First-principles data

Formula, Symmetry, Method, "Area-weighted surface energy ⟨γ⟩ from the Wulff construction (MLIP-relaxed slabs, no DFT relaxation) [J/m2]", A_hkl/A_total of the dominant {hkl} form in the Wulff construction (MLIP-only slab relaxation) [%], Wulff shape flatness (slabs relaxed with an MLIP only), Wulff shape elongation (slabs relaxed with an MLIP only), Wulff particle sphericity Ψ (slabs relaxed by MLFF only)
kieserite-type MgSeO4·H2O, No. 15, "PET-OMat, on slabs that it relaxed and DFT didn't", 0.44, 37, 1.21, 1.33, 0.89